orthorhombic Ti3Ra4O10 (space group Fmm2) | r2SCAN meta-GGA | cell volume per atom 15.1 A^3/atom
orthorhombic Mn2YGeC(112) surface (space group Cmcm) | r2SCAN meta-GGA | surface energy per unit area 1.36 J/m^2
orthorhombic Al5Cu3Y2 (space group Ibam) | r2SCAN meta-GGA | formation enthalpy -0.48 eV per atom
tetragonal Ir14Ni (space group P42/mnm) | r2SCAN meta-GGA | formation enthalpy 0.41 eV per atom